First-principles data

* tetragonal BaSr₁₅ (P4/mmm), neutral missing Sr atom (site 3 of 7), 32-site supercell: r2SCAN+SOC density of states within about 0.4 eV of the Fermi energy 1.291 states/eV per atom
* tetragonal La₂Pd₃RuGe₄ (P4̄m2), neutral Ru antisite on the Pd site (5-fold site), 30-site supercell: HSE12s density of states within about 0.4 eV of the Fermi energy 0.390 states/eV per atom
* hexagonal TaMo₃S₆Se₂ (P6̄m2), substitutional P on the S site (site 3 of 3), 1 out of 18: r2SCAN+D3(BJ) density of states within about 0.4 eV of the Fermi energy 0.273 states/eV per atom
* rhombohedral V₃RuTe₆ (R3̄): AM05 (remark: not the ground state) density of states within about 0.4 eV of the Fermi energy 0.910 states/eV per atom, spin polarisation near the Fermi level 55.07 %, maximum spin magnetic moment on a single atom 1.670 Bohr magnetons